DFT results

## tetragonal MnHfTiO6 (P42nm)
r2SCAN+U results
formation energy: -2.95 eV per atom

## triclinic CsRb2V3F12 (P-1)
r2SCAN+U results
formation energy: -3.19 eV per atom

## hexagonal C6H9N3S3 (P63/m)
r2SCAN+rVV10 results
formation energy: -0.05 eV per atom

## Mo5Al22 (Fdd2)
r2SCAN results
formation energy: -0.28 eV per atom

## Th(SO4)(TeO3) (P21/c)
r2SCAN results
formation energy: -2.23 eV per atom

## orthorhombic U(PO4)(OH) (Cmce)
r2SCAN+U results
formation energy: -2.75 eV per atom

## CaYAg4 (Cmmm)
r2SCAN results
formation energy: -0.26 eV per atom

## tetragonal La2Pd4Ge3As (P4mm)
r2SCAN results
formation energy: -0.93 eV per atom

## orthorhombic HfReSi2 (Pbam)
r2SCAN results
formation energy: -0.62 eV per atom

## orthorhombic FeAsS (Pmn21)
r2SCAN results
formation energy: -0.35 eV per atom

## cubic RuPdP (F-43m)
r2SCAN results
formation energy: -0.52 eV per atom

## orthorhombic CaB3O5(OH) (Pna21)
r2SCAN results
formation energy: -2.62 eV per atom